Computed values

1. 4H-SiC(0001), with one H on each top Si atom, recoil ejection of C from the surface, kick along the outward normal to the C atom, which has 4 C-Si bonds to the surface and lies 2.10 Å below the highest atom, 0.98 nm² cell at 0 K, one trajectory after a recoil of 19.71 eV: r2SCAN molecular dynamics maximum restoring force F$_{max}$ on C 8.22 eV/Å, carbon height increase Δh at peak force 1.78 angstrom, off-normal flight angle at the point of C escape 5 degrees, kinetic energy of the outgoing carbon atom transverse to the surface normal as it comes free 0.01 eV, total kinetic energy of the slab atoms at the moment the C comes clear 2.46 eV, largest displacement of any substrate atom when the carbon atom breaks free of the surface 1.34 angstrom